First-principles data

Task: estimate the HSE06+D3 result for hexagonal lanthanum oxysulphide.
Answer: calculated minimum direct energy gap 4.51 eV

Task: estimate the HSE06+D3 result for apatite pentacalcium fluoride triphosphate.
Answer: calculated minimum direct energy gap 7.68 eV